Simulation summary

crystal, case, theory, remark, result
"monoclinic HfO2, space group P21/c, doped with erbium (6.25% of cation sites) and containing 1.56% compensating oxygen vacancies", "fully relaxed, single Hf30Er2O63 SQS", r2SCAN+rVV10, not checked against measurements, average high-frequency dielectric constant ε_∞ 4.51
fragmentation of a free SCl molecule into the S⁻ anion and atomic chlorine upon electron capture, -, PBE0-D3(BJ)//ωB97X-D3(BJ), not checked against measurements, thermochemical reaction threshold ΔE(0 K) 0.97 eV
amorphous In-Ga-Zn oxide (In:Ga:Zn = 5:1:3), "O atom (neighbours In at 1.99 Å (which has 5 O), In at 2.04 Å (6 O), In at 2.11 Å (6 O)), defect-free, quenched sample 4", r²SCAN, not checked against measurements; a learned potential made the glass, O 1s BE shift (initial state only) vs. mean O BE of the defect-free film -0.33 eV
bare Cu(111), "reaction C4H10N* → C4H9N + H* at a full inhibitor layer of butylamine (bound by BuNH2 → C4H10N* + ½ H2; 6.1 per nm²), 1.48 nm² cell", transition-state theory on optB88-vdW//r2SCAN+rVV10, r2SCAN+rVV10 missed its lab check on layers' densities and losses, "log10 of the net rate per site in s⁻¹ at 150 °C, ignoring competing reactions 1.1; log10 of the net rate per site in s⁻¹ at 250 °C, ignoring competing reactions 3.5; log10 of the net rate per site in s⁻¹ at 350 °C, ignoring competing reactions 5.1; log10 of the net rate per site in s⁻¹ at 450 °C, ignoring competing reactions 6.2"
the reaction Al(CH3CH(CH2)CH3)2(CH3)* → Al(CH3CH(CH2)CH3)2* + CH3* on Al-terminated Al3Ti(110), -, harmonic transition-state theory on r2SCAN+rVV10//rev-vdW-DF2, "the same calculation in rev-vdW-DF2 missed its lab check on barriers; no saddle, as the path falls straight to the products; further bonds break past the saddle", "base-10 logarithm of the forward reaction rate constant in s⁻¹ at 200 °C 12.5; base-10 logarithm of the forward reaction rate constant in s⁻¹ at 300 °C 12.4; base-10 logarithm of the forward reaction rate constant in s⁻¹ at 400 °C 12.4; log10 k_b (s⁻¹ per site, unit coverages) at 300 °C 8.8; log10 of the reactive uptake coefficient per gas-surface collision at T = 300 °C 0.0"
amorphous SiO2 with 4.1 OH/nm², "reaction O-H* + Ru(EtCp)2 → O-Ru(EtCp)* + EtCpH (Ru(EtCp)2 = bis(ethylcyclopentadienyl)ruthenium) at a full inhibitor layer of 2,2,6,6-tetramethyl-3,5-heptanedione (enol) (bound by Hthd + OH* → C11H19O2* + H2O; 1.4 per nm²), 1.45 nm² slab cell, gas phase at 10 Pa", transition-state theory on r2SCAN+rVV10, not checked against measurements; one patch of a glass that a learned potential made; the reference layer relaxed to a lower form; the slab has a lower form; with estimated vibrations, "log10 of the net rate per site in s⁻¹ at 150 °C, ignoring competing reactions -34.6; log10 of the net rate per site in s⁻¹ at 250 °C, ignoring competing reactions -27.8; log10 of the net rate per site in s⁻¹ at 350 °C, ignoring competing reactions -23.4"
hydroxyl-covered monoclinic HfO2(-111) with OH densities of 2.3 nm⁻² (terminal) and 2.3 nm⁻² (bridging), "C atom (in C13H17Hf; bonded to 3 H and Hf) of the adsorbed product of the step O-H* + Hf(MeCp)2Me(OMe) → O-Hf(MeCp)2Me* + MeOH, adsorbed at an areal density of 0.76/nm²", HSE06 ΔSCF on r2SCAN+rVV10 geometries, not checked against measurements; the product may have lower forms, core-level C 1s binding-energy shift (relative to C bonded to 3 H and Hf in gaseous Hf(MeCp)2Me(OMe)) -0.10 eV
free-standing α-PbO2-type (Pbcn) SnO2(110) slab with 4 cation layers, "indexed with a = 4.7 Å, b = 5.7 Å, c = 5.2 Å, no adsorbates", one-shot HSE06 on r2SCAN+rVV10 orbitals and geometries, this method missed its lab check; the k-mesh can miss a band edge, ionisation potential from the bulk valence band maximum averaged over the two faces 8.74 eV
H:Si0.5Ge0.5(100)-(2×1) with both atoms of every dimer singly H-terminated, "surface Si atom (bonded to Si and 2 Ge, and to O of the adsorbate; 2.6 Å below the adsorbate-free surface's top heavy atom) beside reacted MoO2Cl2 (split into Cl2HMoO (with H from the slab, on Ge) and O (on Si)), adsorbed at an areal density of 0.82/nm²", HSE06 ΔSCF on r2SCAN+rVV10 geometries, "its lab check passed, but had no case like this; one random arrangement of the alloy; other products may be lower", silicon 2p3/2 ionisation energy referred to the adsorbate-free surface's vacuum level after calibration against a single measured line 104.82 eV; silicon 2p3/2 core-electron binding energy shift (ΔCEBE) from the same level in the substrate 0.82 eV
otherwise H-terminated Ge(001)-(2×1), "reaction SiHCl3(g) → SiHCl2* + Cl* (dissociative adsorption) at the two atoms of one dimer (bare Ge and bare Ge), cell cross-section 2.56 nm² parallel to the surface", r2SCAN+rVV10, -, d(Si–Ge) at the TS (bond formed) 2.85 Å; d(Cl–Ge) at the TS (bond formed) 2.53 Å; TS bond length of the Si–Cl bond that is cleaved 2.18 Å; lower bound on the imaginary frequency of the transition state 65 cm⁻¹
underdense amorphous InGaZnO4 of density 5.53 g/cm³, "Ga atom (bonded to 4 O; 3.60 Å from the defect) at interstitial H (charge +1; as a hydroxyl; nearest metals In at 2.6 Å, In at 2.6 Å, In at 2.7 Å, Ga at 2.8 Å and Ga at 2.8 Å)", LAK on r2SCAN geometries, such values missed their lab check; a learned potential made the glass; includes a lasting rearrangement of the glass, ⁷¹Ga NMR quadrupolar coupling parameter C_Q -25.0 MHz
step in which adsorbed CH3NCH and adsorbed O react to give adsorbed CH3NC and adsorbed OH on Ru(0001), -, rev-vdW-DF2, -, "TS C···H distance (bond cleavage) 1.45 Å; hydrogen-oxygen distance in the activated complex (bond being formed) 1.26 Å; abs(ν_imag) at the TS, rigid slab 1620 cm⁻¹; transition-state net Bader charge of the adsorbate -1.13 e; ZPE correction to E_a,fwd -0.20 eV"
otherwise H-terminated Si(110), "band of the wag of SiH2 bonded to Ge and Si (one mode per cell) at the reacting site after the step Si2H6(g) → Si2H5* + H* (at two bonded surface atoms (bare Ge and bare Ge)), cell covering 1.3 square nanometres", r2SCAN+rVV10, "not checked against measurements; this method's intensities are noisy on Si and Ge, and weak ones by twofold or more; the product may have lower forms", "infrared intensity I_⊥ (per cell, field perpendicular to the surface plane) 74 km/mol"
gaseous POBr3, name: tribromooxophosphorus, ωB97M-V//ωB97X-D3(BJ), -, Br(4p) character of the hole left by vertical ionisation 64 %; O(2p) character of the hole left by vertical ionisation 34 %; root-mean-square radius of the orbital emptied on vertical ionisation 2.1 Å
short-circuited TiC(111)/Al0.67Sc0.33N(0001)/TiC(111) capacitor with a wurtzite film and Ti-terminated electrodes, "monodomain ordered-alloy ferroelectric (zigzag minority-cation chains) 8 cation layers thick, B1 TiC constrained to its in-plane lattice, abrupt interfaces", self-consistent HSE06 on r2SCAN+rVV10 geometries, "the same calculation in HSE06 missed its lab check; the electrode is strained by up to 7.1%; a band edge is near the Fermi level in r2SCAN+rVV10, so carriers may spill into the film; a hybrid is unreliable in the metal", n-type Schottky barrier with polarisation pointing away from the interface 1.02 eV; electron barrier height for polarization directed toward the interface 0.44 eV; hole Schottky barrier height with polarization pointing away from the interface 3.10 eV; Φ_p (P pointing toward the interface) 3.68 eV
AlN, "point defect Pb_Al, charge state -1", PBEsol (partly with r2SCAN force constants) + T-matrix, not checked against measurements; the defect's scattering is probably a little low; a weak resonance can come from the cell's size, resonance frequency for phonon scattering 2.1 THz